Computed values

r2SCAN-D4/SMD//B3LYP-D4 gives the aqueous cleavage of the Si-N bond of Si(CH3)(NH2)2-NHSiH3 (a cluster model of SiCN) by H2F3⁻ (3 further explicit waters, etchant at 1 mol/L, an alternative to the lowest path found, associative path) (remark: this method missed its lab check; rough, as a constrained structure stands in for a saddle; ωB97M-V's Si-N barriers are far below those from measured etch rates) a Gibbs free energy barrier at 25 °C (largest rise from the reactants or any preceding minimum) of 35.6 kJ/mol. r2SCAN-D4/SMD//B3LYP-D4 predicts that HF-mediated Ti–O bond scission in the TiO2 model cluster Ti(OH)F2-OTi(OH)3 in water (3 added explicit waters, c(etchant) = 1 mol/L, via initial addition of the new group to the metal) (remark: this method missed its lab check; rough, as its top isn't a saddle; the metal has fewer neighbors than in many solids, so may react far more easily than its film; the metal may hold too few waters; ωB97M-V's barriers on metals are below measured ones; forms with a further bridge, which can be much lower, were left out) has a Gibbs free energy barrier at 25 °C (largest rise from the reactants or any preceding minimum) of 73.9 kJ/mol and a log₁₀(k_TST/s⁻¹) per bond (25 °C, [etchant] = 1 M) of -0.2.